CoGaF5 in C2/c / r2SCAN+U and HSE06 / static relative permittivity 11.3